First-principles data

Compound; Space group; Functional; Bulk modulus B [GPa]
HfZrIr2Co2Cd2; P-4m2; r2SCAN; 186
C6Cl4S4; P2_1/c, #14; PET-MAD-S 1.6+D3(BJ) (machine-learned potential); 10
RuBaN3; C2/m, #12; PET-OMAD-S (machine-learned potential); 57
In4AlP3As2; I-4m2; r2SCAN; 68
Pd7Cu; Fm-3m; SevenNet-0 (machine-learned potential); 165
Zr3Si3N8; R3; PET-OMat-S (machine-learned potential); 150
CsCl-type BiTh; -; PET-MAD-S 1.6 (machine-learned potential); 67
InAuMn; I4mm, #107; PBEsol; 92
Ni2LaMgAs2; P-3m1, #164; PET-OMat-S (machine-learned potential); 100
Ni2Co3IrRu2; Pmmm, #47; PET-OMat-S (machine-learned potential); 213
Ga2AlNAs2; P3m1; SevenNet-0 (machine-learned potential); 67
BiCs6SbSe6; R3m, #160; PBEsol; 12